AlNi₅SeS in Cmcm, no. 63 / LDA (remark: doubtful: it includes the strain energy of another functional's geometry) / formation enthalpy: -0.50 eV atom⁻¹
SnNa₂Br₄ in Cmmm, no. 65, neutral vacancy on the Br sublattice (5-fold site), 28-site supercell / GGA-PBEsol / M_tot per cell: 1 μ_B / highest spin magnetic moment among all atomic sites: 0.329 μ_B